## CaMn2Ni3 (P6/mmm, #191)
r2SCAN results
net magnetic moment μ: 1.49 μB/atom